Computed values

| compound | system | functional | remark | ionisation energy I from bulk E_v (mean of top and bottom faces) [eV] |
|---|---|---|---|---|
| freestanding Hf0.5Zr0.5O2 membrane with (100) faces and 6 cation layers, derived from the antipolar orthorhombic Pbca polymorph | indexed on a 10.0 × 5.2 × 5.1 Å cell, Hf and Zr in alternate planes, with 2 × (O replaced by 2 F) on each face per 27 Å² cell | HSE06 on r2SCAN+rVV10 geometries | this method missed its lab check; the k-mesh can miss a band edge | 8.75 |